We ran r2SCAN+rVV10 on N incorporated on the O sublattice (site 3 of 3) in NaPb2O6I (space group P21/c, monoclinic) (1 out of 24) (remark: doubtful: it includes the strain energy of another functional's geometry) and found that its substitution energy is 4.75 eV.